Relaxed structures from a DFT study of the reaction SiH2* → SiH* + H* (further dissociation; following SiH4 → SiH3* + H* and then SiH3* → SiH2* + H*; the grafted Si is bonded to four W of the surface) on bare W(110)

They can include metastable forms and reference structures, such as a clean host or a free molecule. Learned potentials proposed many of the starting structures, and made any amorphous part.

A slab (H4SiW64), relaxed in r2SCAN+rVV10 with the first 32 atoms held:
69
Lattice="10.9511 0 0 -3.6504 10.3248 0 0 0 22.5" pbc="T T F"
W 0.913 1.291 6
W 3.65 1.291 6
W 6.388 1.291 6
W 9.126 1.291 6
W 0 3.872 6
W 2.738 3.872 6
W 5.475 3.872 6
W 8.213 3.872 6
W -0.913 6.453 6
W 1.825 6.453 6
W 4.563 6.453 6
W 7.301 6.453 6
W -1.825 9.034 6
W 0.913 9.034 6
W 3.65 9.034 6
W 6.388 9.034 6
W 0 0 8.235
W 2.738 0 8.235
W 5.476 0 8.235
W 8.213 0 8.235
W -0.913 2.581 8.235
W 1.825 2.581 8.235
W 4.563 2.581 8.235
W 7.301 2.581 8.235
W -1.825 5.162 8.235
W 0.913 5.162 8.235
W 3.65 5.162 8.235
W 6.388 5.162 8.235
W -2.738 7.744 8.235
W 0 7.744 8.235
W 2.738 7.744 8.235
W 5.475 7.744 8.235
W 0.897 1.269 10.448
W 3.644 1.29 10.484
W 6.376 1.301 10.483
W 9.115 1.292 10.474
W 0.002 3.865 10.483
W 2.735 3.873 10.484
W 5.473 3.88 10.496
W 8.214 3.869 10.474
W -0.898 6.441 10.483
W 7.311 6.45 10.476
W 1.83 6.45 10.485
W 4.578 6.474 10.453
W -1.823 9.025 10.483
W 0.912 9.035 10.474
W 3.646 9.047 10.472
W 6.385 9.037 10.478
W 5.46 0.009 12.641
W 8.2 0.004 12.637
W 10.927 0.012 12.627
W 1.777 2.525 12.648
W 7.289 2.585 12.648
W 10.019 2.582 12.639
W -1.794 5.154 12.637
W 0.031 7.711 12.638
W 2.711 7.775 12.641
W 5.455 7.763 12.634
W 4.509 2.573 12.734
W 0.944 5.144 12.735
W 6.422 5.182 12.668
W 3.674 5.258 12.675
W -2.729 7.716 12.654
W -0.894 10.317 12.656
H 6.025 3.478 13.743
H -2.374 9.4 13.698
H 5.138 6.095 13.758
Si 2.717 3.872 14.466
H 2.752 3.866 15.955

A slab (H4SiW64), relaxed in r2SCAN+rVV10 with the first 32 atoms held:
69
Lattice="10.9511 0 0 -3.6504 10.3248 0 0 0 22.5" pbc="T T F"
W 0.913 1.291 6
W 3.65 1.291 6
W 6.388 1.291 6
W 9.126 1.291 6
W 0 3.872 6
W 2.738 3.872 6
W 5.475 3.872 6
W 8.213 3.872 6
W -0.913 6.453 6
W 1.825 6.453 6
W 4.563 6.453 6
W 7.301 6.453 6
W -1.825 9.034 6
W 0.913 9.034 6
W 3.65 9.034 6
W 6.388 9.034 6
W 0 0 8.235
W 2.738 0 8.235
W 5.476 0 8.235
W 8.213 0 8.235
W -0.913 2.581 8.235
W 1.825 2.581 8.235
W 4.563 2.581 8.235
W 7.301 2.581 8.235
W -1.825 5.162 8.235
W 0.913 5.162 8.235
W 3.65 5.162 8.235
W 6.388 5.162 8.235
W -2.738 7.744 8.235
W 0 7.744 8.235
W 2.738 7.744 8.235
W 5.475 7.744 8.235
W 0.903 1.282 10.47
W 3.644 1.284 10.482
W 6.378 1.294 10.484
W 9.121 1.291 10.476
W 0.003 3.871 10.481
W 2.74 3.865 10.471
W 5.469 3.883 10.485
W 8.212 3.87 10.475
W -0.904 6.448 10.48
W 1.833 6.449 10.481
W 4.571 6.468 10.461
W 7.307 6.453 10.477
W -1.826 9.029 10.485
W 0.915 9.033 10.479
W 3.647 9.041 10.477
W 6.388 9.036 10.486
W 8.207 0.01 12.642
W 10.941 0.015 12.647
W 7.305 2.575 12.646
W 10.002 2.578 12.64
W -1.809 5.156 12.635
W 6.396 5.187 12.64
W 0.038 7.708 12.634
W 2.732 7.766 12.641
W 5.473 7.753 12.627
W 1.763 2.564 12.657
W 4.528 2.599 12.747
W 0.895 5.139 12.681
W 3.657 5.21 12.67
W -2.731 7.737 12.659
W -0.905 10.318 12.666
W 1.83 10.319 12.656
H 6.045 3.486 13.745
H -2.382 9.419 13.745
H 4.227 0.857 13.79
Si 2.872 3.726 14.546
H 3.241 5.358 14.499

A slab (H4SiW64), relaxed in r2SCAN+rVV10 with the first 32 atoms held:
69
Lattice="10.9511 0 0 -3.6504 10.3248 0 0 0 22.5" pbc="T T F"
W 0.913 1.291 6
W 3.65 1.291 6
W 6.388 1.291 6
W 9.126 1.291 6
W 0 3.872 6
W 2.738 3.872 6
W 5.475 3.872 6
W 8.213 3.872 6
W -0.913 6.453 6
W 1.825 6.453 6
W 4.563 6.453 6
W 7.301 6.453 6
W -1.825 9.034 6
W 0.913 9.034 6
W 3.65 9.034 6
W 6.388 9.034 6
W 0 0 8.235
W 2.738 0 8.235
W 5.476 0 8.235
W 8.213 0 8.235
W -0.913 2.581 8.235
W 1.825 2.581 8.235
W 4.563 2.581 8.235
W 7.301 2.581 8.235
W -1.825 5.162 8.235
W 0.913 5.162 8.235
W 3.65 5.162 8.235
W 6.388 5.162 8.235
W -2.738 7.744 8.235
W 0 7.744 8.235
W 2.738 7.744 8.235
W 5.475 7.744 8.235
W 0.894 1.271 10.445
W 3.644 1.288 10.481
W 6.374 1.301 10.483
W 9.117 1.293 10.474
W 0.006 3.868 10.487
W 2.743 3.871 10.487
W 5.472 3.881 10.496
W 8.216 3.87 10.475
W -0.9 6.444 10.483
W 1.832 6.449 10.487
W 4.574 6.472 10.455
W 7.309 6.451 10.475
W -1.823 9.024 10.483
W 0.913 9.034 10.474
W 3.646 9.049 10.466
W 6.386 9.034 10.479
W 5.458 0.007 12.64
W 8.198 0 12.631
W 10.927 0.012 12.63
W 1.774 2.519 12.647
W 7.3 2.575 12.649
W 10.02 2.583 12.641
W -1.792 5.158 12.637
W 0.016 7.718 12.631
W 5.471 7.739 12.624
W 4.527 2.581 12.745
W 0.928 5.125 12.741
W 3.688 5.245 12.681
W 6.401 5.184 12.655
W 8.209 7.722 12.661
W 2.732 7.777 12.652
W -0.896 10.32 12.655
H 6.036 3.474 13.746
H -2.374 9.398 13.701
H 2.422 6.204 13.757
Si 2.837 3.725 14.473
H 2.781 3.883 15.951

A slab (H4SiW64), relaxed in r2SCAN+rVV10 with the first 32 atoms held:
69
Lattice="10.9511 0 0 -3.6504 10.3248 0 0 0 22.5" pbc="T T F"
W 0.913 1.291 6
W 3.65 1.291 6
W 6.388 1.291 6
W 9.126 1.291 6
W 0 3.872 6
W 2.738 3.872 6
W 5.476 3.872 6
W 8.213 3.872 6
W -0.913 6.453 6
W 1.825 6.453 6
W 4.563 6.453 6
W 7.301 6.453 6
W -1.825 9.034 6
W 0.913 9.034 6
W 3.65 9.034 6
W 6.388 9.034 6
W 0 0 8.235
W 2.738 0 8.235
W 5.476 0 8.235
W 8.213 0 8.235
W -0.913 2.581 8.235
W 1.825 2.581 8.235
W 4.563 2.581 8.235
W 7.301 2.581 8.235
W -1.825 5.162 8.235
W 0.913 5.162 8.235
W 3.65 5.162 8.235
W 6.388 5.162 8.235
W -2.738 7.744 8.235
W 0 7.744 8.235
W 2.738 7.744 8.235
W 5.476 7.744 8.235
W 0.895 1.271 10.447
W 3.645 1.289 10.483
W 6.374 1.299 10.485
W 9.116 1.291 10.475
W 0.004 3.865 10.483
W 2.739 3.868 10.481
W 5.471 3.879 10.496
W 8.216 3.869 10.475
W -0.897 6.444 10.483
W 1.831 6.451 10.487
W 4.579 6.473 10.454
W 7.312 6.451 10.474
W -1.823 9.025 10.483
W 0.912 9.034 10.475
W 3.646 9.045 10.475
W 6.389 9.034 10.478
W 5.464 0.006 12.641
W 8.202 0.009 12.636
W 10.93 0.009 12.628
W 1.782 2.525 12.648
W 7.296 2.574 12.649
W 10.022 2.579 12.642
W -1.786 5.151 12.638
W 0.041 7.708 12.637
W 5.483 7.739 12.637
W 4.516 2.591 12.747
W 0.935 5.137 12.721
W 3.693 5.244 12.682
W 6.425 5.173 12.655
W 8.211 7.71 12.657
W 2.719 7.774 12.651
W -0.892 10.318 12.654
H 6.035 3.478 13.748
H -2.371 9.394 13.698
H 4.006 6.875 13.762
Si 2.758 3.841 14.47
H 2.714 3.876 15.958
